First-principles data

At the r²SCAN+rVV10 level, ZrCp(NMe2)3 adsorbed on fluorinated bixbyite In2O3(111), with 3.4 bridging F per nm² (coverage 0.56 per nm², intact) (remark: a bond of the surface opens) shows a minimum N-In distance between adsorbate N and surface In of 2.34 Å, a minimum Zr-F distance between adsorbate Zr and surface F of 2.13 Å, a largest Δd(Zr-N) on adsorption of 0.257 Å, a largest Δd(Zr-C) on adsorption of -0.070 Å and a largest Δd(C-N) on adsorption of 0.041 Å.